- K2TeBr2Cl4 [I4/m, no. 87]: r2SCAN+rVV10 zz component of the K electric-field-gradient tensor in its principal axis system -0.85 ×10²¹ V/m², K quadrupolar asymmetry parameter ηQ 0.00, unsigned quadrupole coupling constant (QCC) of K 1.23 MHz, K NQR frequency ν_NQR (highest line) 0.616 MHz, zz component of the Te electric-field-gradient tensor in its principal axis system -7.47 ×10²¹ V/m², Te quadrupolar asymmetry parameter ηQ 0.00
- GaTiSe3 [Pnma]: r2SCAN+rVV10 zz component of the Ga electric-field-gradient tensor in its principal axis system 4.03 ×10²¹ V/m², Ga quadrupolar asymmetry parameter ηQ 0.31, unsigned quadrupole coupling constant (QCC) of Ga 16.7 MHz, Ga NQR frequency ν_NQR (highest line) 8.46 MHz, zz component of the Ti electric-field-gradient tensor in its principal axis system -3.17 ×10²¹ V/m², Ti quadrupolar asymmetry parameter ηQ 0.59
- BaLaCr2O8 [C2]: r2SCAN+U zz component of the Ba electric-field-gradient tensor in its principal axis system -12.7 ×10²¹ V/m², Ba quadrupolar asymmetry parameter ηQ 0.19, unsigned quadrupole coupling constant (QCC) of Ba 72.2 MHz, Ba NQR frequency ν_NQR (highest line) 36.3 MHz, zz component of the La electric-field-gradient tensor in its principal axis system -22.6 ×10²¹ V/m², La quadrupolar asymmetry parameter ηQ 0.02
- Y3Mg2Zr2 [Cmmm, no. 65]: r²SCAN zz component of the Mg electric-field-gradient tensor in its principal axis system -1.03 ×10²¹ V/m², Mg quadrupolar asymmetry parameter ηQ 0.42, unsigned quadrupole coupling constant (QCC) of Mg 4.97 MHz, Mg NQR frequency ν_NQR (highest line) 1.44 MHz, zz component of the Zr electric-field-gradient tensor in its principal axis system 6.15 ×10²¹ V/m², Zr quadrupolar asymmetry parameter ηQ 0.53